Q: What does rVV10 give for triclinic GeH3F2NOS (P-1) (at 0.5 GPa) (remark: doubtful)?
A: The harmonic average of the effective mass of holes over crystal directions is 4.484 mₑ.

Task: estimate the GLLB-SC result for cubic Li6PO5I (F-43m) ((001) biaxial strain, ε = +3%).
Answer: harmonic average of the effective mass of holes over crystal directions 3.164 mₑ

Task: estimate the GLLB-SC result for monoclinic Al2Ga5InAs8 (C2).
Answer: harmonic average of the effective mass of holes over crystal directions 0.150 mₑ

Task: estimate the MS-B86bl result for orthorhombic BaP2O4H4 (Ccce).
Answer: harmonic average of the effective mass of holes over crystal directions 1.544 mₑ

Task: estimate the LDA result for triclinic C4H6N4O3S2 (P-1) (-1.5% (100) biaxial strain, out-of-plane dimension fixed) (remark: doubtful).
Answer: harmonic average of the effective mass of holes over crystal directions 5.166 mₑ

Task: estimate the LDA result for monoclinic C2N2O6S2 (C2/c) (at 4.5 GPa) (remark: doubtful).
Answer: harmonic average of the effective mass of holes over crystal directions 4.782 mₑ

Task: estimate the OFR2 result for triclinic C12H18Cd2Cl4N6Se2 (P-1) (remark: doubtful).
Answer: harmonic average of the effective mass of holes over crystal directions 3.203 mₑ

Task: estimate the TASK result for rhombohedral HgPtF6 (R-3) (remark: doubtful).
Answer: harmonic average of the effective mass of holes over crystal directions 3.082 mₑ

Task: estimate the r²SCAN result for hexagonal RhBa3C3N3 (P63/m) (at 2 GPa).
Answer: harmonic average of the effective mass of holes over crystal directions 1.289 mₑ

Task: estimate the LDA result for trigonal CsScSe2O8 (P-3m1) (remark: doubtful).
Answer: harmonic average of the effective mass of holes over crystal directions 3.285 mₑ

Task: estimate the LDA result for monoclinic Cd4GeSiO8 (P2/m) (remark: doubtful).
Answer: harmonic average of the effective mass of holes over crystal directions 2.382 mₑ

Q: What does PBEsol+D3 give for tetragonal Rb2SBr4 (I4/mmm) (strained +3% in shear between [100] and [001])?
A: The harmonic average of the effective mass of holes over crystal directions is 4.401 mₑ, the strain energy E_s is 0.716 meV atom⁻¹ and the σ_shear is 0.224 GPa.